First-principles data

Task: estimate the r2SCAN result for TiNi2In2 (P-3m1).
Answer: root-mean-square Fermi velocity 3.35 10⁵ m/s, plasma frequency along a 1.78 eV, plasma frequency along b 1.78 eV and plasma frequency along c 3.15 eV

Q: What does r2SCAN give for cubic AgCd3 (Fm-3m)?
A: The root-mean-square Fermi velocity is 17.01 10⁵ m/s, the plasma frequency along a is 8.43 eV, the plasma frequency along b is 8.43 eV and the plasma frequency along c is 8.43 eV.

Q: What does r2SCAN give for hexagonal Sc3HfN4 (P6_3/mmc)?
A: The root-mean-square Fermi velocity is 3.40 10⁵ m/s, the plasma frequency along a is 3.07 eV, the plasma frequency along b is 3.07 eV and the plasma frequency along c is 1.59 eV.

Q: What does r2SCAN give for tetragonal TaMoN (P4/nmm)?
A: The root-mean-square Fermi velocity is 7.88 10⁵ m/s, the plasma frequency along a is 6.62 eV, the plasma frequency along b is 6.62 eV and the plasma frequency along c is 2.05 eV.

Task: estimate the r2SCAN result for orthorhombic NiTe2 (Pnma).
Answer: root-mean-square Fermi velocity 5.11 10⁵ m/s, plasma frequency along a 4.07 eV, plasma frequency along b 3.74 eV and plasma frequency along c 3.68 eV

Q: What does r2SCAN give for cubic Cu4HgSn (F-43m)?
A: The root-mean-square Fermi velocity is 9.67 10⁵ m/s, the plasma frequency along a is 6.47 eV, the plasma frequency along b is 6.47 eV and the plasma frequency along c is 6.47 eV.

Task: estimate the r2SCAN result for orthorhombic Lu3HfN4 (Cmmm).
Answer: root-mean-square Fermi velocity 10.17 10⁵ m/s, plasma frequency along a 5.32 eV, plasma frequency along b 5.10 eV and plasma frequency along c 5.42 eV

Task: estimate the r2SCAN result for cubic Ba2HfNbO6 (Fm-3m).
Answer: root-mean-square Fermi velocity 4.14 10⁵ m/s, plasma frequency along a 2.78 eV, plasma frequency along b 2.78 eV and plasma frequency along c 2.78 eV

Q: What does r2SCAN give for tetragonal Lu2CO (P4/mmm)?
A: The root-mean-square Fermi velocity is 7.04 10⁵ m/s, the plasma frequency along a is 2.86 eV, the plasma frequency along b is 2.86 eV and the plasma frequency along c is 2.85 eV.

Task: estimate the r2SCAN result for orthorhombic TaMo (Imma).
Answer: root-mean-square Fermi velocity 7.10 10⁵ m/s, plasma frequency along a 7.06 eV, plasma frequency along b 6.85 eV and plasma frequency along c 5.62 eV

Task: estimate the r2SCAN result for cubic Na3SrTa4O12 (Im-3).
Answer: root-mean-square Fermi velocity 5.10 10⁵ m/s, plasma frequency along a 2.92 eV, plasma frequency along b 2.92 eV and plasma frequency along c 2.92 eV

Q: What does r2SCAN give for rhombohedral In3Te4 (R-3m)?
A: The root-mean-square Fermi velocity is 7.99 10⁵ m/s, the plasma frequency along a is 3.69 eV, the plasma frequency along b is 3.69 eV and the plasma frequency along c is 1.94 eV.

Task: estimate the r2SCAN result for Mg2PbN (R-3m).
Answer: root-mean-square Fermi velocity 9.31 10⁵ m/s, plasma frequency along a 7.02 eV, plasma frequency along b 7.02 eV and plasma frequency along c 2.43 eV

Task: estimate the r2SCAN result for cubic KHgZnF6 (F-43m).
Answer: root-mean-square Fermi velocity 4.10 10⁵ m/s, plasma frequency along a 2.80 eV, plasma frequency along b 2.80 eV and plasma frequency along c 2.80 eV

Q: What does r2SCAN give for orthorhombic PtSi2 (Cmce)?
A: The root-mean-square Fermi velocity is 8.16 10⁵ m/s, the plasma frequency along a is 5.16 eV, the plasma frequency along b is 3.96 eV and the plasma frequency along c is 4.35 eV.

Q: What does r2SCAN give for monoclinic OsGe2 (C2/m)?
A: The root-mean-square Fermi velocity is 1.99 10⁵ m/s, the plasma frequency along a is 0.74 eV, the plasma frequency along b is 0.64 eV and the plasma frequency along c is 1.05 eV.

Task: estimate the r2SCAN result for Cu3GaTe4 (Pmn21).
Answer: root-mean-square Fermi velocity 4.11 10⁵ m/s, plasma frequency along a 3.14 eV, plasma frequency along b 2.78 eV and plasma frequency along c 3.24 eV

Task: estimate the r2SCAN result for cubic RbKBi2O6 (Fm-3m).
Answer: root-mean-square Fermi velocity 2.62 10⁵ m/s, plasma frequency along a 2.45 eV, plasma frequency along b 2.45 eV and plasma frequency along c 2.45 eV

Q: What does r2SCAN give for monoclinic Hg2GaC (P2_1/c)?
A: The root-mean-square Fermi velocity is 6.91 10⁵ m/s, the plasma frequency along a is 0.57 eV, the plasma frequency along b is 4.16 eV and the plasma frequency along c is 4.99 eV.

Q: What does r2SCAN give for rutile-type TaO2?
A: The root-mean-square Fermi velocity is 5.48 10⁵ m/s, the plasma frequency along a is 2.98 eV, the plasma frequency along b is 2.98 eV and the plasma frequency along c is 7.58 eV.

Q: What does r2SCAN give for orthorhombic Ta5CN4 (Amm2)?
A: The root-mean-square Fermi velocity is 3.32 10⁵ m/s, the plasma frequency along a is 2.49 eV, the plasma frequency along b is 3.36 eV and the plasma frequency along c is 4.15 eV.

Task: estimate the r2SCAN result for tetragonal LiAu5Si (P4/mmm).
Answer: root-mean-square Fermi velocity 10.93 10⁵ m/s, plasma frequency along a 7.01 eV, plasma frequency along b 7.01 eV and plasma frequency along c 7.00 eV

Q: What does r2SCAN give for cubic Ba2MgTaO6 (Fm-3m)?
A: The root-mean-square Fermi velocity is 1.90 10⁵ m/s, the plasma frequency along a is 1.81 eV, the plasma frequency along b is 1.81 eV and the plasma frequency along c is 1.81 eV.

Q: What does r2SCAN give for monoclinic Sc3TeSe (P2_1/m)?
A: The root-mean-square Fermi velocity is 2.88 10⁵ m/s, the plasma frequency along a is 1.70 eV, the plasma frequency along b is 2.32 eV and the plasma frequency along c is 2.12 eV.